Calculated properties

BaS2 (I4/mcm), +0.5% biaxial strain in the (001) plane by GGA-PBEsol => strain energy per atom 0.332 meV atom⁻¹, mean in-plane stress (negative in compression) 0.452 GPa
rutile GeO2 (P42/mnm), +1.6% uniaxial strain along [001], other dimensions held by SevenNet-l3i5 (machine-learned potential) => strain energy per atom 3.692 meV atom⁻¹, applied uniaxial stress (σ > 0 for tension) 7.462 GPa
BiSbV2O8 (P2), +4.5% biaxial strain in the (100) plane by r2SCAN meta-GGA => strain energy per atom 10.79 meV atom⁻¹, mean in-plane stress (negative in compression) 2.066 GPa
rhombohedral CdSnO3, -1.2% biaxial strain in the (10-10) plane by r2SCAN meta-GGA => strain energy per atom 2.585 meV atom⁻¹, mean in-plane stress (negative in compression) -2.665 GPa
chalcopyrite CdGeP2 (I-42d), +1% biaxial strain in the (001) plane, other dimensions held by r2SCAN meta-GGA => strain energy per atom 2.274 meV atom⁻¹, mean in-plane stress (negative in compression) 1.587 GPa
stannite-type Ag2ZnSnS4, -1% biaxial strain in the (110) plane by r2SCAN meta-GGA => strain energy per atom 1.504 meV atom⁻¹, mean in-plane stress (negative in compression) -1.054 GPa
hexagonal InN, -0.8% uniaxial strain along [11-20] by r2SCAN meta-GGA => strain energy per atom 0.498 meV atom⁻¹, applied uniaxial stress (σ > 0 for tension) -1.276 GPa
Y4Se3SCl4 (Fmm2), +2.25% shear strain between [100] and [001] by r²SCAN+D3(BJ)-ATM => strain energy per atom 0.310 meV atom⁻¹, τ_shear 0.156 GPa
β-Al2TiO5, +2% uniaxial strain along [001] by vdW-DF3-opt2 => strain energy per atom 2.619 meV atom⁻¹, applied uniaxial stress (σ > 0 for tension) 4.006 GPa
YSc3In2N6 (P3m1), +4.5% biaxial strain in the (10-10) plane, other dimensions held by r2SCAN meta-GGA => strain energy per atom 66.59 meV atom⁻¹, mean in-plane stress (negative in compression) 17.31 GPa
monoclinic GaTe (C2/m), +4.5% uniaxial strain along [010], other dimensions held by rVV10 => strain energy per atom 12.25 meV atom⁻¹, applied uniaxial stress (σ > 0 for tension) 2.634 GPa
K2Na2TiTe4 (C222), +1% biaxial strain in the (100) plane by r2SCAN meta-GGA => strain energy per atom 0.361 meV atom⁻¹, mean in-plane stress (negative in compression) 0.141 GPa
Ca2AsPS6 (R3), -1% biaxial strain in the (0001) plane by rVV10 => strain energy per atom 1.352 meV atom⁻¹, mean in-plane stress (negative in compression) -0.896 GPa
Pt3Au6ZnHg2 (Cmm2), +2% biaxial strain in the (100) plane by PET-OMat-S (machine-learned potential) => strain energy per atom 2.770 meV atom⁻¹, mean in-plane stress (negative in compression) 1.170 GPa
HfMoGe (Pnma), +4.5% biaxial strain in the (100) plane by SevenNet-l3i5 (machine-learned potential) => strain energy per atom 35.73 meV atom⁻¹, mean in-plane stress (negative in compression) 7.222 GPa
InGa2AlSb2As2 (Cm), -1% uniaxial strain along [001] by GGA-PBEsol => strain energy per atom 0.709 meV atom⁻¹, applied uniaxial stress (σ > 0 for tension) -0.841 GPa
In3GaSe2S2 (R3m), +1% biaxial strain in the (0001) plane by r²SCAN+D3(BJ) => strain energy per atom 1.636 meV atom⁻¹, mean in-plane stress (negative in compression) 0.972 GPa
Z phase (TaCrN), -0.75% biaxial strain in the (001) plane by MACE-MPA-0 (machine-learned potential) => strain energy per atom 2.286 meV atom⁻¹, mean in-plane stress (negative in compression) -4.468 GPa
ilmenite-type CaSnO3, -1% uniaxial strain along [11-20] by r²SCAN+D3(BJ)-ATM => strain energy per atom 0.710 meV atom⁻¹, applied uniaxial stress (σ > 0 for tension) -1.692 GPa
MgCdSTe (R3m), -1% biaxial strain in the (0001) plane by MS1 => strain energy per atom 1.711 meV atom⁻¹, mean in-plane stress (negative in compression) -0.896 GPa
wurtzite ZnTe (P63mc), +2.25% shear strain between [0001] and [1-100] by r2SCAN meta-GGA => strain energy per atom 0.949 meV atom⁻¹, τ_shear 0.472 GPa
Ga3AlPN3 (Pm), +0.8% uniaxial strain along [100] by GGA-PBEsol => strain energy per atom 0.714 meV atom⁻¹, applied uniaxial stress (σ > 0 for tension) 2.195 GPa
SiC (C2/m), -1.2% uniaxial strain along [100] by GGA-PBEsol => strain energy per atom 1.981 meV atom⁻¹, applied uniaxial stress (σ > 0 for tension) -4.931 GPa
Rb2KTeH (P4/mmm), +3% uniaxial strain along [100] by r2SCAN meta-GGA => strain energy per atom 2.894 meV atom⁻¹, applied uniaxial stress (σ > 0 for tension) 0.897 GPa
CdCN2 (R-3m), -0.5% biaxial strain in the (0001) plane by r²SCAN+D3(BJ)-ATM => strain energy per atom 0.281 meV atom⁻¹, mean in-plane stress (negative in compression) -0.692 GPa
B4 ZnO, +1% uniaxial strain along [11-20] by Tersoff (force field) => strain energy per atom 0.352 meV atom⁻¹, applied uniaxial stress (σ > 0 for tension) 0.761 GPa
In2Al5As6Sb (R3m), -2.25% biaxial strain in the (0001) plane by MACE-MPA-0+D3(BJ) (machine-learned potential) => strain energy per atom 10.66 meV atom⁻¹, mean in-plane stress (negative in compression) -3.100 GPa
Na2CaGeCl6 (R3), -1.5% biaxial strain in the (0001) plane by r2SCAN meta-GGA => strain energy per atom 1.371 meV atom⁻¹, mean in-plane stress (negative in compression) -0.575 GPa
hexagonal CdSe, +2% biaxial strain in the (10-10) plane, other dimensions held by vdW-DF => strain energy per atom 7.194 meV atom⁻¹, mean in-plane stress (negative in compression) 1.766 GPa
Ag2CdSiSe3Te (Cm), +3% biaxial strain in the (100) plane, other dimensions held by PET-OMAD-S (machine-learned potential) => strain energy per atom 15.81 meV atom⁻¹, mean in-plane stress (negative in compression) 3.024 GPa
half-Heusler ZrRuTe, +2.4% uniaxial strain along [111] by PET-OMat-S (machine-learned potential) => strain energy per atom 7.014 meV atom⁻¹, applied uniaxial stress (σ > 0 for tension) 4.388 GPa
FeSi-type RuSi (P213), +1% uniaxial strain along [110] by GGA-PBEsol => strain energy per atom 1.189 meV atom⁻¹, applied uniaxial stress (σ > 0 for tension) 2.939 GPa